Simulation summary

compound  system  measured  method  remark  result
antifluorite potassium hexabromorhenate  -  -  optB86b-vdW  not the ground state  magnetic moment 0.33 μB per atom
rocksalt rubidium iodide  P = 4.5 GPa  RbI (rocksalt, Fm-3m) at ambient pressure: band gap 6.1 eV  PBE0@PBE  -  calculated smallest direct gap 6.090 eV